| formula | symmetry | case | method | result |
|---|---|---|---|---|
| InRbO2 | R-3m, #166 | - | DFT (LDA) | lowest zone-center optical phonon frequency (negative if imaginary) 90.22 cm-1 |
| IrNi2Ag | R-3m | - | DFT-r2SCAN | lowest zone-center optical phonon frequency (negative if imaginary) 64.27 cm-1 |
| In5NP2As2 | R3m, #160 | - | GAM | lowest zone-center optical phonon frequency (negative if imaginary) 36.34 cm-1 |
| ordered Cd0.5Zn0.5Se | Pmc21, #26 | - | SG4 | lowest zone-center optical phonon frequency (negative if imaginary) 33.71 cm-1 |
| YCuAg | C2/m | - | DFT-PBEsol | lowest zone-center optical phonon frequency (negative if imaginary) 93.50 cm-1; λep 0.268; mean free path of electrons at 300 K 9.254 nm |
| GaInBP3 | Cm, #8 | - | DFT-PBEsol | lowest zone-center optical phonon frequency (negative if imaginary) 76.64 cm-1; average κL at 300 K 27.43 W/m-K; average lattice thermal conductivity of the isotopically pure crystal at 300 K 27.96 W/m-K |
| GaAu3Sb2 | I4/mmm, #139 | - | PET-OMat-S (machine-learned potential) | lowest zone-center optical phonon frequency (negative if imaginary) 14.79 cm-1 |
| Y2H2SeS3 | Pm, #6 | +0.75% uniaxial deformation along [010] | rVV10 | lowest zone-center optical phonon frequency (negative if imaginary) 60.49 cm-1 |
| ZnRu3Si2 | P4/mmm, #123 | - | DFT-PBEsol | lowest zone-center optical phonon frequency (negative if imaginary) 60.27 cm-1 |
| WPtMo2S8 | P-6m2 | - | r2SCAN+D3(BJ) | lowest zone-center optical phonon frequency (negative if imaginary) 16.72 cm-1 |
| CdSnGeZnO4 | Pm | +3% shear strain between [010] and [001] | DFT-r2SCAN | lowest zone-center optical phonon frequency (negative if imaginary) 54.92 cm-1; ε∞ (isotropic average) 7.587; long-wavelength index of refraction (isotropic average) 2.755 |
| ZrGeSb | P4/nmm, #129 | +2% uniaxial deformation along [001] | SevenNet-l3i5 (machine-learned potential) | lowest zone-center optical phonon frequency (negative if imaginary) 52.82 cm-1 |